First-principles data

Task: estimate the PBE+U result for Sr₃Co₂O₅F₂ [I4/mmm].
Answer: volume 13.3 Å³ per atom

Task: estimate the revPBE result for HfZrN2F2 [P-4m2].
Answer: volume 11.9 Å³ per atom

Task: estimate the PET-OMat-S (machine-learned potential) result for ordered Ga₀.₅In₀.₅As₀.₅Sb₀.₅ [C2/m].
Answer: volume 23.7 Å³ per atom

Q: What does DFT-LDA give for ordered Mg₀.₅Zn₀.₅Te [P3m1]?
A: The volume is 29.7 Å³ per atom.

Task: estimate the DFT (PBE) result for Pb2MgF6 [P-3m1].
Answer: volume 15.6 Å³ per atom

Task: estimate the DFT (PBE) result for NaHNb₂O₆ [R3].
Answer: volume 12.3 Å³ per atom

Q: What does DFT (PBE) give for Hf₂Ni₃Si [P6₃/mmc]?
A: The volume is 13.9 Å³ per atom.

Q: What does PBE+U give for GdCu₈P₄ [I4/m]?
A: The volume is 14.4 Å³ per atom.